Simulation summary

bixbyite diindium trioxide [Ia-3], point defect Br_O, charge +2, spin 1/2, about C1 symmetry, nucleus: Br with 1 O at 2.36 Å and 4 In at 2.48 to 2.97 Å, part of the defect, 2.36 Å from the atom with the most spin | PBEsol on HSE06 geometries (remark: the isotropic part lacks core polarization) | ⁷⁹Br Fermi-contact hyperfine constant: 293 MHz | anisotropic ⁷⁹Br hyperfine constant b (A∥ = a + 2b): 219 MHz